Computed values

GW (G₀W₀@PBEsol) run on Mg2SnGeO6 in R3, +2% biaxial strain in the (11-20) plane finished: theoretical minimum direct band gap = 3.734 eV
PBE+D3(BJ) run on ordered MoS1.5Se0.5 in P2/m finished: theoretical minimum direct band gap = 1.279 eV
HSE06@PBE run on YRbOS in Pmm2 finished: theoretical minimum direct band gap = 2.435 eV
PBEsol+D3(BJ) run on berlinite (aluminum phosphate), (11-20) biaxial strain, ε = -1.6% finished: theoretical minimum direct band gap = 5.896 eV
DFT (r2SCAN) run on WSTe in P-6m2 (remark: doubtful: the gap is so narrow that the bands may be crossed or inverted) finished: theoretical minimum direct band gap = 0.204 eV
DFT (PBEsol) run on NaPSeTe in P3m1, using the NaAsSeTe cell parameters finished: theoretical minimum direct band gap = 0.212 eV
DFT (r2SCAN) run on ordered Cd0.5Zn0.5Se0.5Te0.5 in P3m1 finished: theoretical minimum direct band gap = 0.369 eV
revPBE run on ordered ZnIn0.5Al1.5O4 in Cm finished: theoretical minimum direct band gap = 2.306 eV